Calculated properties

VOs (Pm-3m), (2 1 1) facet by r2SCAN → surface energy 3.06 J/m²
NaCu3Mn4O12 (Im-3), (110) surface by r2SCAN → surface energy 1.23 J/m²